formula; symmetry; case; method; result
orthorhombic TiO2; Pnma; +1% (010) biaxial strain; PBE; "longest distance from Ti to its first shell of neighbours 2.016 Å; strain normal to the (010) plane -0.782 %"
orthorhombic NiTi3Si4; Pmm2; -; PBE; longest distance from Ti to its first shell of neighbours 3.007 Å
TiSn3S4Se4; Cm; -3% uniaxial strain along [100]; r²SCAN; "longest distance from Ti to its first shell of neighbours 2.661 Å; mean transverse strain 0.866 %"
NbTi3Si3Ge; Pm; +2% uniaxial strain along [100]; PBEsol; "longest distance from Ti to its first shell of neighbours 3.132 Å; mean transverse strain -0.416 %"
orthorhombic Ti2LaKO6; Pmm2; -; PBE; longest distance from Ti to its first shell of neighbours 2.166 Å
TiSiN2O; Cc; +2.4% biaxial strain in the (010) plane; r²SCAN; "longest distance from Ti to its first shell of neighbours 1.953 Å; strain normal to the (010) plane -2.694 %"
orthorhombic PbTiBa2O6; Amm2; -0.75% (001) biaxial strain; r²SCAN; "longest distance from Ti to its first shell of neighbours 1.920 Å; strain normal to the (001) plane 0.533 %"
orthorhombic Ti3WSi4; Pmm2; uniaxial [001] strain of -1.5%; PBE; "longest distance from Ti to its first shell of neighbours 3.025 Å; mean transverse strain 0.538 %"
orthorhombic MoTiSi4; F222; uniaxial [100] strain of +2%; PBEsol; "longest distance from Ti to its first shell of neighbours 3.174 Å; mean transverse strain -0.312 %"
orthorhombic ReMo2TiS8; Imm2; uniaxial [100] strain of +1%; PBE+D3(BJ); "longest distance from Ti to its first shell of neighbours 2.431 Å; mean transverse strain -0.186 %"
ZrTiO4; Cmmm; +3.6% biaxial strain in the (001) plane; LDA; "longest distance from Ti to its first shell of neighbours 2.010 Å; strain normal to the (001) plane -2.148 %"
monoclinic Ti3NbHf2C6; C2/m; -2.4% (001) biaxial strain; r²SCAN; "longest distance from Ti to its first shell of neighbours 2.249 Å; strain normal to the (001) plane 1.189 %"
orthorhombic ordered Ba0.5Sr0.5TiO3; Amm2; +1% (010) biaxial strain; PBEsol; "longest distance from Ti to its first shell of neighbours 2.100 Å; strain normal to the (010) plane -0.471 %"
orthorhombic Ti2HfSiO8; Pmmm; -; r²SCAN; longest distance from Ti to its first shell of neighbours 2.080 Å
C54 TiSi2; -; -3% (010) biaxial strain; PBE; "longest distance from Ti to its first shell of neighbours 2.796 Å; strain normal to the (010) plane 0.541 %"
orthorhombic ordered Ba0.5Sr0.5Zr0.5Ti0.5O3; Pmmm; at 8 gigapascals; PBE; "longest distance from Ti to its first shell of neighbours 2.028 Å; change in volume -4.495 %"
Ti2W2Cu; Cm; +2% uniaxial strain along [010]; PBEsol; "longest distance from Ti to its first shell of neighbours 3.299 Å; mean transverse strain -0.846 %"
HfZrTi2O8; C222; -1.5% biaxial strain in the (001) plane; PBEsol; "longest distance from Ti to its first shell of neighbours 1.975 Å; strain normal to the (001) plane 1.783 %"
monoclinic ordered Hf0.25Ti0.75Si; Pm; +2% (001) biaxial strain; PBEsol; "longest distance from Ti to its first shell of neighbours 2.803 Å; strain normal to the (001) plane -1.659 %"
HfTi3N2; Pmn21; -2.4% biaxial strain in the (001) plane; r²SCAN; "longest distance from Ti to its first shell of neighbours 2.117 Å; strain normal to the (001) plane 2.631 %"
orthorhombic SnTiBa2O6; Pmm2; -; PBE; longest distance from Ti to its first shell of neighbours 2.057 Å
ZrTiSi2; Pmmm; -; r²SCAN; longest distance from Ti to its first shell of neighbours 2.940 Å
orthorhombic TiSrO3; Imma; uniaxial [100] strain of -0.5%; PBEsol; "longest distance from Ti to its first shell of neighbours 1.955 Å; mean transverse strain 0.121 %"
FeB-type TiB; -; -; PBEsol; longest distance from Ti to its first shell of neighbours 2.526 Å
orthorhombic TiSi; Cmmm; uniaxial [001] strain of -0.8%; PBE; "longest distance from Ti to its first shell of neighbours 2.841 Å; mean transverse strain 0.335 %"
orthorhombic ordered SnZr0.5Ti0.5O3; Pmm2; uniaxial [001] strain of +2%; PBE; "longest distance from Ti to its first shell of neighbours 1.715 Å; mean transverse strain -0.428 %"
TaTiRe2; P2/m; -1% biaxial strain in the (001) plane; PBE; "longest distance from Ti to its first shell of neighbours 2.801 Å; strain normal to the (001) plane 1.073 %"
monoclinic ordered Zr0.25Ti0.75Si; Pm; +1.2% (001) biaxial strain; PBEsol; "longest distance from Ti to its first shell of neighbours 2.824 Å; strain normal to the (001) plane -1.013 %"
orthorhombic ordered SrHf0.5Ti0.5O3; Pmm2; -; PBEsol; longest distance from Ti to its first shell of neighbours 2.220 Å
monoclinic PtTiS4; P2/m; at 3 gigapascals; PBE+D3(BJ); "longest distance from Ti to its first shell of neighbours 2.424 Å; change in volume -5.894 %"
WTiMo2Te8; Pmm2; +1.5% uniaxial strain along [100]; rev-vdW-DF2; "longest distance from Ti to its first shell of neighbours 2.792 Å; mean transverse strain -0.442 %"
orthorhombic Ti2WTaSi4; Pmm2; +2% (100) biaxial strain; PBEsol; "longest distance from Ti to its first shell of neighbours 2.923 Å; strain normal to the (100) plane -2.738 %"